Simulation summary

crystal, symmetry, case, functional, remark, defect formation energy [eV]
Ti₂MnTe₆, -, "neutral Te-site vacancy (next to 1 Mn and 2 Ti) in a sheet, supercell size: 27 atoms, reference: pure elements", DFT-LDA, doubtful: it includes the strain energy of another functional's geometry, 1.91
La₃GeN, "C2/m, monoclinic", "neutral interstitial H atom, supercell size: 30 atoms, reference: pure elements", HSE06 hybrid DFT, doubtful: it includes the strain energy of another functional's geometry, -0.21
Hg₃Zn₅SSe₇, "Pm, monoclinic", "neutral native S interstitial, supercell size: 32 atoms, reference: pure elements", DFT (PBEsol), -, 1.41
Mn2InTaO6, R3, "neutral Mn-on-In antisite, 40-atom cell, from the pure elements", r2SCAN meta-GGA, "doubtful: the run may have ended in a false, metastable or unconverged electronic or spin state", -0.20